Simulation summary

compound, symmetry, system, theory, remark, result
AgGa3, P4/mmm, -, PBEsol+D3(BJ), -, density of states within about 0.2 eV of the Fermi level 0.332 states/eV per atom
Hf2TiSe3Te3, P3m1, at 1.5 GPa, r2SCAN+D3(BJ), -, density of states within about 0.2 eV of the Fermi level 0.237 states/eV per atom
MgPd2, Fd-3m, -, MS0, doubtful, density of states within about 0.2 eV of the Fermi level 0.537 states/eV per atom
Ti2NbRuAl4, Pmmm, -, DFT (PBEsol), -, density of states within about 0.2 eV of the Fermi level 0.701 states/eV per atom
ZrTaWMo, Pm, -, HSE06 hybrid DFT, -, density of states within about 0.2 eV of the Fermi level 0.822 states/eV per atom; mean Fermi velocity 4.704 10⁵ m/s
NiCu3Ga2, P-3m1, -, HSE06 hybrid DFT, -, density of states within about 0.2 eV of the Fermi level 0.375 states/eV per atom
MgY2Cu, P4/mmm, on the lattice of MgY2Ag, optB88-vdW, -, density of states within about 0.2 eV of the Fermi level 1.162 states/eV per atom; mean Fermi velocity 2.452 10⁵ m/s
Ta5Rh, P4/mmm, +2% biaxial strain in the (001) plane, DFT-LDA, -, density of states within about 0.2 eV of the Fermi level 0.820 states/eV per atom
La2Ir2Ni, Immm, -, r2SCAN+rVV10, -, density of states within about 0.2 eV of the Fermi level 0.455 states/eV per atom
RuO2, P4_2/mnm, -, DFT (PBEsol), "doubtful: the average over energy may be far from the value at the Fermi level itself, and can even change the other way", density of states within about 0.2 eV of the Fermi level 0.587 states/eV per atom
Hf2VCN2, Imm2, on the lattice of Hf2TiCN2, r2SCAN meta-GGA, -, "density of states within about 0.2 eV of the Fermi level 0.497 states/eV per atom; Drude plasma energy (mean over directions) 4.500 eV; resistivity times mean free path, ρλ (mean over directions) 10.69 10⁻¹⁶ Ω m²"
RhNi7, Fm-3m, -, DFT-LDA, -, density of states within about 0.2 eV of the Fermi level 1.856 states/eV per atom; spin polarisation near the Fermi level -55.64 %; largest spin moment on one atom 0.764 μB
Zr2RuRh, Fm-3m, -, DFT (PBEsol), -, density of states within about 0.2 eV of the Fermi level 0.756 states/eV per atom; mean Fermi velocity 3.913 10⁵ m/s; shear modulus (Hill average) 43.69 GPa; Young's modulus (Hill average) 121.7 GPa; elastic constant C11 227.2 GPa; elastic constant C12 169.8 GPa
hexagonal MoP, -, +4.5% shear strain between [0001] and [11-20], TPSS, -, "density of states within about 0.2 eV of the Fermi level 0.390 states/eV per atom; mean Fermi velocity 6.177 10⁵ m/s; Drude plasma energy (mean over directions) 5.442 eV; resistivity times mean free path, ρλ (mean over directions) 11.37 10⁻¹⁶ Ω m²; energy relative to the unstrained cell 16.26 meV/atom; shear stress 8.048 GPa"
VRu5, Cmmm, on the lattice of VNi5, HSE06 hybrid DFT, -, density of states within about 0.2 eV of the Fermi level 0.638 states/eV per atom
LaFe2C2, I4/mmm, +3% biaxial strain in the (001) plane, DFT-LDA, -, density of states within about 0.2 eV of the Fermi level 0.578 states/eV per atom
Mg2Ge, P-62m, -, rSCAN, -, density of states within about 0.2 eV of the Fermi level 0.190 states/eV per atom
Ta2Se3, P2_1/m, -3% biaxial strain in the (010) plane, r2SCAN+SOC, -, "density of states within about 0.2 eV of the Fermi level 0.363 states/eV per atom; energy relative to the unstrained cell 18.77 meV/atom; mean in-plane stress, positive in tension -5.284 GPa"
CaZrSb2, R3m, -, HSE12, -, density of states within about 0.2 eV of the Fermi level 0.188 states/eV per atom; mean Fermi velocity 5.560 10⁵ m/s
CaLaAuNi, Amm2, on the lattice of CaLaIrNi, optB88-vdW, -, density of states within about 0.2 eV of the Fermi level 0.756 states/eV per atom; mean Fermi velocity 3.541 10⁵ m/s
Ca3CoC4, C2/m, -, r2SCAN meta-GGA, -, density of states within about 0.2 eV of the Fermi level 0.303 states/eV per atom
LaPd2Ga, R-3m, -, optB88-vdW, -, density of states within about 0.2 eV of the Fermi level 0.537 states/eV per atom; mean Fermi velocity 5.580 10⁵ m/s
beta1-Cu3Al, Fm-3m, -, MS2, -, density of states within about 0.2 eV of the Fermi level 0.263 states/eV per atom; mean Fermi velocity 11.93 10⁵ m/s
ScRhPt2, P4/mmm, +1% uniaxial strain along [100], HSE06 hybrid DFT, -, "density of states within about 0.2 eV of the Fermi level 0.605 states/eV per atom; mean Fermi velocity 5.585 10⁵ m/s; energy relative to the unstrained cell 1.088 meV/atom; uniaxial stress, positive in tension 2.275 GPa"
BaSrAu2, P4/mmm, -, AM05, -, density of states within about 0.2 eV of the Fermi level 0.751 states/eV per atom
BaLaZn3In, P3m1, -, LDA (VWN), -, density of states within about 0.2 eV of the Fermi level 0.805 states/eV per atom
W2IrRu, I4/mmm, on the lattice of W2IrCo, TPSS, -, density of states within about 0.2 eV of the Fermi level 0.709 states/eV per atom; mean Fermi velocity 6.623 10⁵ m/s
Zr2Al, I4/mmm, -, revTPSS, -, density of states within about 0.2 eV of the Fermi level 0.829 states/eV per atom; mean Fermi velocity 3.734 10⁵ m/s
RuZn2, P4/mmm, -, vdW-DF3-opt1, doubtful, density of states within about 0.2 eV of the Fermi level 0.680 states/eV per atom; mean Fermi velocity 3.442 10⁵ m/s
VAl3, Pm-3m, at 12 GPa, r2SCAN meta-GGA, -, density of states within about 0.2 eV of the Fermi level 0.575 states/eV per atom; mean Fermi velocity 4.476 10⁵ m/s
TiNi5, Cmmm, -1% uniaxial strain along [001], r2SCAN+rVV10, -, "density of states within about 0.2 eV of the Fermi level 1.021 states/eV per atom; energy relative to the unstrained cell 0.543 meV/atom; uniaxial stress, positive in tension -1.576 GPa"
Al2Cu, Pmmm, -, BEEF-vdW, doubtful: it relaxed to a cell whose proportions differ from the given one's by over 8%, density of states within about 0.2 eV of the Fermi level 0.338 states/eV per atom